Calculations on the oxidation of the Ge–Ge bond in the germanium cluster model GeH(OH)$_{2}$–GeH$_{3}$ by ClO⁻ in aqueous solution (3 additional explicit water molecules, 1 M etchant, stepwise oxidation) with ωB97M-V/SMD//B3LYP-D4 (remark: this method missed its lab check; no saddle was found, so a constrained structure stands in for it; in ωB97M-V/SMD it lies below a neighboring minimum, so is no barrier from that side) yield a first transition-state free energy referenced to the reactants at infinite separation (germanium–oxygen bond formation, 25 °C) of 32.6 kJ/mol.
Calculations on Si–Br bond rupture by F⁻(aq) in the post-halogen-etch silicon model cluster Si(SiH$_{3}$)$_{3}$–Br (2 additional explicit H₂O, etchant at 1 mol L⁻¹, associative reaction path) with PBE0-D3(BJ)/SMD//B3LYP-D4 (remark: this method missed its lab check; no saddle was found, so a constrained structure stands in for it; in ωB97M-V/SMD it lies below a neighboring minimum, so is no barrier from that side) yield a first transition-state free energy referenced to the reactants at infinite separation (silicon–fluorine bond formation, 25 °C) of 28.9 kJ/mol.
Calculations on the aqueous cleavage of the Si-H bond of SiH2(OH)-H by water (3 further explicit waters, in pure water, associative path) with LC-ωPBE-D3(BJ)/SMD//B3LYP-D4 (remark: this method missed its lab check; in ωB97M-V/SMD it lies below a neighboring minimum, so is no barrier from that side) yield a free energy of activation from the separated reactants to the first transition state at 25 °C (Si–O bond formation with 2 hydrogen transfers) of 89.1 kJ/mol.
With ωB97M-V/SMD//B3LYP-D4, we obtain for the cleavage of the Ge–O bond by aqueous HF$_{2}$⁻ in the Ge(OH)F$_{2}$-OGe(OH)$_{3}$ cluster model of GeO$_{2}$ (3 additional explicit H₂O, etchant at 1 mol L⁻¹, associative reaction path) (remark: this method missed its lab check; no saddle was found, so a constrained structure stands in for it) a first transition-state free energy referenced to the reactants at infinite separation (germanium–oxygen bond formation, 25 °C) of 9.0 kJ/mol.
With LC-ωPBE-D3(BJ)/SMD//B3LYP-D4, we obtain for the oxidation of the Si–H bond in the silicon cluster model Si(SiH$_{3}$)F$_{2}$–H by ClO⁻ in aqueous solution (3 additional explicit water molecules, 1 M etchant, stepwise oxidation) (remark: this method missed its lab check; no saddle was found, so a constrained structure stands in for it) a first transition-state free energy referenced to the reactants at infinite separation (silicon–oxygen bond formation, 25 °C) of 39.0 kJ/mol.
With ωB97M-V/C-PCM//B3LYP-D4, we obtain for the cleavage of the Si–O bond by HF in water for the Si(GeH$_{3}$)$_{3}$-OH cluster model of SiGe (3 additional explicit H₂O, etchant at 1 mol L⁻¹, associative reaction path) (remark: this method missed its lab check; in ωB97M-V/SMD it lies below a neighboring minimum, so is no barrier from that side) a free energy of activation from the separated reactants to the first transition state at 25 °C (Si–F bond formation with 2 hydrogen transfers) of 65.4 kJ/mol.
Calculations on Si–O bond scission in Si(CH$_{3}$)$_{2}$(OH)-OH, a molecular model of low-k organosilicate glass, via acidic hydrolysis with H$_{3}$O⁺ in water (3 additional explicit H₂O, etchant at 1 mol L⁻¹, associative reaction path) with r2SCAN-D4/SMD//B3LYP-D4 (remark: this method missed its lab check; in ωB97M-V/SMD it lies below a neighboring minimum, so is no barrier from that side; probably too high, as the hydronium must stay beside the bond) yield a Gibbs energy of activation for TS1 measured from the separated reactants (Si-O formation and H transfer, 25 °C) of 72.7 kJ/mol and a G(TS2) − G(separated reactants) for Si–O bond breaking with H transfer at 25 °C of 71.5 kJ/mol.
With LC-ωPBE-D3(BJ)/SMD//B3LYP-D4, we obtain for water attack on the Si-O bond of Si(CH$_{2}$OH)(OH)$_{2}$-OSiH$_{3}$ that cleaves it with H$_{3}$PO$_{4}$ assistance, in aqueous solution (cluster model of a low-k dielectric or silane monolayer) (3 additional explicit H₂O, etchant at 1 mol L⁻¹, associative reaction path) (remark: this method missed its lab check; in ωB97M-V/SMD it lies below a neighboring minimum, so is no barrier from that side; a structure keeps a stray imaginary mode) a Gibbs energy of activation for TS1 measured from the separated reactants (Si-O formation and H transfer, 25 °C) of 63.0 kJ/mol.